Q: What does r2SCAN+rVV10 shifted to the HSE06 gap give for the potassium calcium bismuth antimonide K₂Ca₂BiSb (P4mm, #99)?
A: The calculated offset of the absorption onset above the band gap is 0.16 eV, the E_onset (direct absorption, α = 10/μm) is 2.40 eV, the α_dir(589 nm) is 2.4 per μm and the maximum theoretical PV efficiency for a 0.5-micrometer-thick absorber (direct absorption only) is 20.6 %.

Q: What does r2SCAN give for the Sr-Zn-Al-Sn compound SrZn₂AlSn (I4mm, #107)?
A: The Sn 5p orbital occupancy per atom is 3.8 and the Sn 5p-band center vs. E_F (occupied states) is -2.50 eV.